DFT results

Crystal; Space group; Functional; Remark; Result
Sn3P4; P-43m; DFT-LDA; without LO-TO splitting; highest phonon wavenumber at q = 0 (without LO–TO splitting) 315 cm⁻¹
Nb3VFe4Sb4; P-43m; PET-OMat-S (machine-learned potential); -; bulk elastic modulus 161 GPa
ScAgZnAl; F-43m; r2SCAN meta-GGA; -; "density of states within about 0.2 eV of the Fermi energy 0.282 states/eV per atom; average electron speed at the Fermi level 8.504 10⁵ m/s"
CoNiSn4; P4/mmm; r2SCAN meta-GGA; -; "e-ph resistivity at 300 K (I ∥ ab) 9.072 uOhm cm; phonon-limited resistivity along the c axis at 300 K 10.37 uOhm cm; electron-phonon mass enhancement parameter λ 0.198; electron mean free path λ (300 K) 19.32 nm"